Computed values

dimer-reconstructed Si(100)-(2×1) surface with each dimer atom capped by one F, etch step (*Ge)SiF3 → *GeF + SiF2(g) (SiF2 leaving; once the site has reacted with 2 F2; Ge in place of two of the site's Si neighbours), 1.18 nm² supercell / rev-vdW-DF2//r2SCAN+rVV10 (remark: r2SCAN+rVV10 missed its lab check on desorption; other bonds change too) / reaction energy (to the separated products) 2.89 eV
RuAl(110) (clean surface), surface Ru atom (bonded to 6 Al and 4 Ru, and to N of the adsorbate; 0.2 Å above the adsorbate-free surface's top heavy atom) beside intact adsorbed N2O, 1.00 nm⁻² coverage / r2SCAN ΔSCF on r2SCAN+rVV10 geometries (remark: its lab check passed, but had no case like this; its calibration, in a metal, may not carry over; at best metastable, as a reacted form is lower) / core-level Ru 3d5/2 binding energy (from the Fermi level, calibrated to one measured line) 279.44 eV
reaction Al(N(CH3)2)3* → Al(N(CH3)2)2* + N(CH3)2* on Al-terminated Al3Ti(110) / harmonic transition-state theory on rev-vdW-DF2 (remark: this method missed its lab check on barriers; the saddle has no imaginary mode on a rigid slab; the barrier may be too low, as DFT didn't follow the whole path) / log10 of the forward rate constant in s⁻¹ (200 °C) 6.0 / log10 of the forward rate constant in s⁻¹ (300 °C) 7.2 / log10 of the forward rate constant in s⁻¹ (400 °C) 8.1 / log10 of the backward rate constant in s⁻¹ (300 °C, per site at unit coverages) 3.0 / log10 of the reaction probability per collision from the gas (300 °C) 0.0
Hf(NMe2)4 adsorbed on hydroxylated hexagonal La2O3(0001), with 10.0 OH per nm², molecular adsorption, coverage 0.83 nm⁻² / ωB97M-V//r2SCAN+rVV10 (remark: not checked against measurements; one of several forms of this termination; the surface is metastable, as it has a lower form) / adsorption energy (negative if bound) -2.21 eV
bare TiN(100), reaction Ru(tmm)(CO)3 → Ru(tmm)(CO)2* + CO* (Ru(tmm)(CO)3 = tricarbonyl(trimethylenemethane)ruthenium) at a full inhibitor layer of ethanol (bound by EtOH → C2H5O* + ½ H2; 6.7 per nm²), less one molecule per cell,, 1.78 nm² cell, gas at 10 Pa / transition-state theory on rev-vdW-DF2//r2SCAN+rVV10 (remark: not checked against measurements; with estimated vibrations) / Arrhenius activation energy of the reaction from the adsorbed state (250 °C) 1.89 eV / log10 of the rate constant of the reaction from the adsorbed state in s⁻¹ (250 °C) -7.0 / log10 of the reverse rate constant in s⁻¹ (250 °C) 9.4 / log10 of the forward rate per site in s⁻¹, ignoring the reverse reaction (250 °C) -16.6
hydrogen interstitial (H_i) in amorphous Ga-Zn oxide with Ga:Zn = 5:1, EF at CBM, ½H₂ as reference state, 174-atom structure no. 8 / HISS (remark: a learned potential made the glass; not checked against measurements) / formation energy at the most stable site (charge +1) 0.15 eV / formation energy at the most stable site (charge -1, counting only the hydride at -1) -0.07 eV / formation energy at the most stable site (charge -1, as a hydroxyl beside two trapped electrons) -0.13 eV
cubic AlP, yttrium at the aluminum position (YAl), BTE-RTA at 300 K, neutral defect density of 1e20 cm^-3 / HSE06 (partly with r2SCAN force constants) + T-matrix and Boltzmann transport (remark: the same calculation in r2SCAN missed its lab check; from a small supercell, whose images affect the defect strongly) / phonon frequency (below which 50% of the heat is carried) 4.0 THz / phonon mean free path (below which 50% of the heat is carried) 85 nm
CH₃C(CH₃)NCHCH* → CH₃CCH₃* + CHCHN* on Si-terminated NiSi₂(111) / optB88-vdW//rev-vdW-DF2 (remark: not checked against measurements) / reaction energy (each species adsorbed separately) 0.31 eV
3C-SiC, tungsten at the carbon position (WC) / HSE06 hybrid DFT / distance from the W atom to its nearest neighbour, Si (charge +2) 2.27 Å / displacement of the W atom from the lattice site (charge +2) 0.95 Å / distance from the W atom to its nearest neighbour, Si (charge +1) 2.25 Å / displacement of the W atom from the lattice site (charge +1) 1.00 Å / distance from the W atom to its nearest neighbour, Si (charge 0) 2.23 Å / displacement of the W atom from the lattice site (charge 0) 1.06 Å
amorphous oxide of In and Zn in the atomic ratio 1:2, Zn atom (bonded to 4 O; 2.57 Å from the defect) at an O vacancy holding two H (charge +2; as one H on metal and a hydroxyl; the missing O was bonded to 2 In and 2 Zn; nearest metals Zn at 2.0 Å, In at 2.1 Å, In at 2.6 Å, Zn at 3.0 Å and Zn at 3.0 Å) / r2SCAN meta-GGA (remark: such values missed their lab check; a learned potential made the glass) / quadrupole coupling C_Q of ⁶⁷Zn 13.9 MHz / field-gradient asymmetry η 0.72
gas-phase dipolar dissociation e⁻ + Ir(O₂CH) → Ir⁺ + O₂CH⁻ + e⁻ / ωB97M-V//ωB97X-D3(BJ) (remark: not checked against measurements; a ground state's spin is unsure) / thermochemical threshold energy at 0 K 8.68 eV
CaPtAs in I41md, r2SCAN structure / DFT (PBEsol) / mean Fermi velocity 4.66 ×10⁵ m/s